Calculated properties

Within DFT-HSE06, orthorhombic Li4ZnTeO6 (space group Fdd2) is found to have a mean atomic volume of 9.3 Å3/atom. monoclinic Ti2W3SbAs9 (space group C2/m) was studied in DFT-r2SCAN, where its mean atomic volume equals 17.8 Å3/atom. Within RPBE, the (101) surface of orthorhombic Pt3Ga2GeSi3 (space group Imm2) (remark: on the Si side of (101), next to Pt and Si) is found to have a RPBE energy of H2 fragments coadsorbed on neighboring sites of 0.06 eV. orthorhombic GeSi2O6 (space group Pnma) was studied in r2SCAN+rVV10 (remark: or more), where its m_h* along the heaviest direction equals 50 m_e.